crystal & space group & system & method & zero-phonon line (ZPL) for hole capture at q = -1 [eV] & lattice relaxation energy for hole capture by the -1 charge state [eV] & mean phonon energy ħω for hole capture at q = -1 [meV] & HR factor S, lower limit (h⁺ capture, charge state -1) & classical barrier height Eb for nonradiative h⁺ capture at q = -1 [eV] & PL peak position for radiative hole capture by the -1 charge state [eV] \\
\hline
magnesium cadmium telluride (Mg3CdTe4) & P-43m, No. 215 & germanium atom occupying a tellurium lattice site (Ge_Te), atomically ordered alloy & DD-RSH-CAM & 1.80 & 0.51 & 24 & 21.1 & 0.81 & 1.29 \\